r2SCAN run on Hf-Nb-Mo compound HfNbMo4 [Cmmm, no. 65] finished: compression modulus = 216 GPa